{"formula": "amorphous 42.6Al2O3–45SiO2–12.4Na2O (mol%)", "xc": "r2SCAN+rVV10", "remark": "a learned potential made the glass", "mass density [g/cc]": 2.628, "Young's modulus of elasticity [GPa]": 92.7, "avg. CN of cations": 4.38, "bond length (mean) [Å]": 1.865, "energy of formation from the elements [eV/atom]": -3.03}
{"formula": "amorphous 50MgO–50SiO2 (mol%)", "xc": "r2SCAN", "remark": "a learned potential made the glass", "static dielectric constant": 6.89}
{"formula": "a-Sb36Ge22S42", "xc": "r2SCAN with HSE06's shift", "remark": "a learned potential made the glass; this method failed a lab check: Tauc gap, between like materials", "calculated E_g (Tauc) [eV]": 0.677}
{"formula": "amorphous 25.4Na2O–50.7SiO2–23.9Al2O3 (mol%)", "xc": "r2SCAN+rVV10", "remark": "a learned potential made the glass", "mass density [g/cc]": 2.484, "Young's modulus of elasticity [GPa]": 66.1, "avg. CN of cations": 4.54, "bond length (mean) [Å]": 2.000, "energy of formation from the elements [eV/atom]": -2.89}
{"formula": "amorphous Hf62Zr31La7 oxide", "xc": "r2SCAN+rVV10", "remark": "a learned potential made the glass", "mass density [g/cc]": 7.998, "Young's modulus of elasticity [GPa]": 147, "avg. CN of cations": 6.55, "bond length (mean) [Å]": 2.153, "energy of formation from the elements [eV/atom]": -3.71}
{"formula": "a-SiAlBaOxNy (Si:Al:Ba = 45:38:17, O:N = 76:24)", "xc": "r2SCAN+rVV10", "remark": "a learned potential made the glass", "mass density [g/cc]": 3.416, "Young's modulus of elasticity [GPa]": 96.5, "avg. CN of cations": 4.72, "bond length (mean) [Å]": 2.062, "energy of formation from the elements [eV/atom]": -2.65}
{"formula": "amorphous 39.7Ta2O5–29BaO–13La2O3–18.3GeO2 (mol%)", "xc": "r2SCAN", "remark": "a learned potential made the glass", "static dielectric constant": 17.2}
{"formula": "amorphous 51TiO2–49SiO2 (mol%)", "xc": "r2SCAN", "remark": "a learned potential made the glass", "static dielectric constant": 9.43}
{"formula": "amorphous Sn67Si25W8 oxide", "xc": "r2SCAN", "remark": "a learned potential made the glass", "static dielectric constant": 12.3}
{"formula": "a-Si28Ge22Se50", "xc": "r2SCAN", "remark": "a learned potential made the glass", "static dielectric constant": 9.74}
{"formula": "amorphous 38.2In2O3–24.4Ga2O3–37.4SnO2 (mol%)", "xc": "r2SCAN+rVV10", "remark": "a learned potential made the glass", "mass density [g/cc]": 6.417, "Young's modulus of elasticity [GPa]": 121, "avg. CN of cations": 5.40, "bond length (mean) [Å]": 2.068, "energy of formation from the elements [eV/atom]": -1.84}
{"formula": "amorphous Si25Ge11Te64", "xc": "r2SCAN with HSE06's shift", "remark": "a learned potential made the glass", "n(1550 nm)": 3.385}
{"formula": "a-Sb47Te53", "xc": "r2SCAN", "remark": "a learned potential made the glass", "static dielectric constant": 39.7}
{"formula": "amorphous 72.6HfO2–24.2Lu2O3–3.2Al2O3 (mol%)", "xc": "r2SCAN+rVV10", "remark": "a learned potential made the glass", "mass density [g/cc]": 9.069, "Young's modulus of elasticity [GPa]": 130, "avg. CN of cations": 6.05, "bond length (mean) [Å]": 2.136, "energy of formation from the elements [eV/atom]": -3.72}
{"formula": "amorphous Si71Al29 oxynitride with 61% N", "xc": "r2SCAN with HSE06's shift", "remark": "a learned potential made the glass", "calculated E_g (Tauc) [eV]": 4.87, "n(633 nm)": 1.869}
{"formula": "amorphous Hf54Ti35Y11 oxide", "xc": "r2SCAN with HSE06's shift", "remark": "a learned potential made the glass", "calculated E_g (Tauc) [eV]": 4.32, "n(633 nm)": 2.184}
{"formula": "amorphous Si73B27 oxynitride with 42% N", "xc": "r2SCAN+rVV10", "remark": "a learned potential made the glass", "mass density [g/cc]": 2.475, "Young's modulus of elasticity [GPa]": 117, "avg. CN of cations": 3.68, "bond length (mean) [Å]": 1.626, "energy of formation from the elements [eV/atom]": -1.97}
{"formula": "a-Ge25Sb25Se50", "xc": "r2SCAN with HSE06's shift", "remark": "a learned potential made the glass", "n(1550 nm)": 3.543}
{"formula": "amorphous Sn37In30Ga20Zn13 oxide", "xc": "r2SCAN+rVV10", "remark": "a learned potential made the glass", "mass density [g/cc]": 6.265, "Young's modulus of elasticity [GPa]": 109, "avg. CN of cations": 5.32, "bond length (mean) [Å]": 2.056, "energy of formation from the elements [eV/atom]": -1.78}
{"formula": "amorphous 44.3Ta2O5–47.3PbO–8.4Al2O3 (mol%)", "xc": "r2SCAN with HSE06's shift", "remark": "a learned potential made the glass", "calculated E_g (Tauc) [eV]": 4.42, "n(633 nm)": 2.085}
{"formula": "amorphous 59GeO2–22ZrO2–19HfO2 (mol%)", "xc": "r2SCAN with HSE06's shift", "remark": "a learned potential made the glass", "calculated E_g (Tauc) [eV]": 5.11, "n(633 nm)": 1.915}
{"formula": "a-Si0.7B0.23Ba0.07O0.479N0.89", "xc": "r2SCAN+rVV10", "remark": "a learned potential made the glass", "mass density [g/cc]": 2.944, "Young's modulus of elasticity [GPa]": 143, "avg. CN of cations": 4.04, "bond length (mean) [Å]": 1.834, "energy of formation from the elements [eV/atom]": -1.64}
{"formula": "a-Al0.5Si0.38La0.12O0.935N0.503", "xc": "r2SCAN", "remark": "a learned potential made the glass", "form. energy [eV/atom]": -2.43}
{"formula": "a-Ge30Si20Se31Te19", "xc": "r2SCAN+D3", "remark": "a learned potential made the glass", "form. energy [eV/atom]": -0.0908}